DFT results

| crystal | space group | functional | result | experimental value |
|---|---|---|---|---|
| InF3 | Pnma, #62 | r²SCAN shifted to the HSE06 gap | n(0) 1.58; high-frequency relative permittivity 2.51; RI at 589 nm 1.60; long-wavelength refractive-index anisotropy 0.036; birefringence at a wavelength of 589 nm 0.036; ν_d 67 | InF3 (R-3c): refractive index 1.453 (at 589 nm) |
| (NH4)2MnF6 | P63mc, #186 | r²SCAN+U+rVV10 shifted to the HSE06 gap | n(0) 1.57; high-frequency relative permittivity 2.46; RI at 589 nm 1.59; long-wavelength refractive-index anisotropy 0.000; birefringence at a wavelength of 589 nm 0.000; ν_d 44 | - |
| CeRhSb | F-43m, #216 | r²SCAN shifted to the HSE06 gap | n(0) 4.80; high-frequency relative permittivity 23.1; RI at 589 nm 2.37; direct absorption edge (α = 1 μm⁻¹) 0.96 eV; calculated absorption onset energy minus bandgap 0.08 eV; direct absorption edge (α = 10 μm⁻¹) 1.05 eV | - |
| BaCd2(AsO4)2 | R-3 | r²SCAN shifted to the HSE06 gap | n(0) 1.84; high-frequency relative permittivity 3.40; RI at 589 nm 1.87; long-wavelength refractive-index anisotropy 0.000; birefringence at a wavelength of 589 nm 0.002; ν_d 39 | - |
| Na2LiNpBr6 | R3, #146 | r²SCAN+rVV10 shifted to the HSE06 gap | n(0) 1.74; high-frequency relative permittivity 3.04; RI at 589 nm 1.77; long-wavelength refractive-index anisotropy 0.018; birefringence at a wavelength of 589 nm 0.023; ν_d 37 | - |
| InPuSn2Br8 | P2/m, #10 | r²SCAN+rVV10 shifted to the HSE06 gap | n(0) 2.10; high-frequency relative permittivity 4.42; RI at 589 nm 2.22; long-wavelength refractive-index anisotropy 0.026; birefringence at a wavelength of 589 nm 0.031; direct absorption edge (α = 1 μm⁻¹) 2.51 eV | - |
| Mo2O4(P2O7) | Pnma, #62 | r²SCAN shifted to the HSE06 gap | n(0) 1.87; high-frequency relative permittivity 3.48; RI at 589 nm 1.91; long-wavelength refractive-index anisotropy 0.159; birefringence at a wavelength of 589 nm 0.166; ν_d 25 | - |
| BaMgO2 | Cmcm, #63 | r²SCAN shifted to the HSE06 gap | n(0) 1.85; high-frequency relative permittivity 3.41; RI at 589 nm 1.88; long-wavelength refractive-index anisotropy 0.022; birefringence at a wavelength of 589 nm 0.023; ν_d 40 | - |
| Ca8P5Cl | I-4 | r²SCAN shifted to the HSE06 gap | n(0) 2.66; high-frequency relative permittivity 7.07; RI at 589 nm 3.03; long-wavelength refractive-index anisotropy 0.035; birefringence at a wavelength of 589 nm 0.069; direct absorption edge (α = 1 μm⁻¹) 2.57 eV | - |
| PbMn2SnO8 | Cmmm, #65 | r²SCAN+U shifted to the HSE06 gap | n(0) 2.50; high-frequency relative permittivity 6.27; RI at 589 nm 2.74; long-wavelength refractive-index anisotropy 0.257; birefringence at a wavelength of 589 nm 0.301; direct absorption edge (α = 1 μm⁻¹) 2.55 eV | - |
| CoSI | C2/m, #12 | r²SCAN+rVV10 shifted to the HSE06 gap | n(0) 3.25; high-frequency relative permittivity 10.5; RI at 589 nm 4.42; long-wavelength refractive-index anisotropy 0.771; birefringence at a wavelength of 589 nm 1.676; direct absorption edge (α = 1 μm⁻¹) 1.70 eV | - |
| C9H10N4O2S | P-1, #2 | r²SCAN+rVV10 shifted to the HSE06 gap | n(0) 1.81; high-frequency relative permittivity 3.29; RI at 589 nm 1.87; long-wavelength refractive-index anisotropy 0.478; birefringence at a wavelength of 589 nm 0.555; ν_d 19 | - |
| C6H18Cl2CoN18O4 | P1, #1 | r²SCAN+rVV10 shifted to the HSE06 gap | n(0) 1.66; high-frequency relative permittivity 2.76; RI at 589 nm 1.68; long-wavelength refractive-index anisotropy 0.056; birefringence at a wavelength of 589 nm 0.059; ν_d 60 | - |
| RbPbVS4 | P21/m, #11 | r²SCAN+rVV10 shifted to the HSE06 gap | n(0) 2.51; high-frequency relative permittivity 6.32; RI at 589 nm 2.81; long-wavelength refractive-index anisotropy 0.248; birefringence at a wavelength of 589 nm 0.407; direct absorption edge (α = 1 μm⁻¹) 2.59 eV | - |
| C28H28Cu2I2N6S2 | P-1 | r²SCAN+rVV10 shifted to the HSE06 gap | n(0) 1.88; high-frequency relative permittivity 3.55; RI at 589 nm 1.97; long-wavelength refractive-index anisotropy 0.342; birefringence at a wavelength of 589 nm 0.446; direct absorption edge (α = 1 μm⁻¹) 2.56 eV | - |
| C22H18Cu4I4N4S2 | P-1, #2 | r²SCAN+rVV10 shifted to the HSE06 gap | n(0) 2.02; high-frequency relative permittivity 4.07; RI at 589 nm 2.14; long-wavelength refractive-index anisotropy 0.403; birefringence at a wavelength of 589 nm 0.528; direct absorption edge (α = 1 μm⁻¹) 2.47 eV | - |